DFT results

formula, space group, case, theory, remark, result
CdMgSe₂, Pna2₁, "temperature: 900, bands: hse06, carriers: electrons, doping: 19", r²SCAN's bands fitted to HSE06's (with spin-orbit coupling), -, "HSE06 band gap of the underlying bands, including spin–orbit coupling 2.46 eV"
ZnRbCl₃, Cmc2₁, -, r²SCAN+rVV10, -, calculated density 3.12 g cm⁻³; formation energy ΔEcp relative to the most competing phases 5 meV atom⁻¹; cohesive energy per atom 3.11 eV per atom
Sc₄SbS₂, Cmcm, -, r²SCAN, -, net magnetization 0.00 Bohr magnetons per atom
PtCu₂Y₂Sr₂BaO₁₀, Cm, -, Boltzmann equation in r²SCAN+U, without scattering by spins, "maximum-to-minimum directional phonon thermal conductivity ratio at 300 K from r²SCAN+U 1.49; lattice thermal conductivity κl along the lowest-conductivity direction, calculated with r²SCAN+U at 300 K 1.74 W/m-K; r2SCAN+U BTE lattice thermal conductivity κ_lat at 300 K, averaged over x, y and z 2.29 W/m-K"